First-principles data

DFT-r2SCAN gives Sr2AuIn (No. 11) an electric field gradient V_zz at Au of 20.0 ×10²¹ V/m², a quadrupole asymmetry parameter for gold of 0.72, a magnitude of the Au quadrupole coupling constant of 265 MHz and an Au NQR frequency ν_NQR (highest line) of 143 MHz. DFT-r2SCAN gives PtCuAu (No. 63) an electric field gradient V_zz at Pt of 4.03 ×10²¹ V/m² and a quadrupole asymmetry parameter for platinum of 0.01.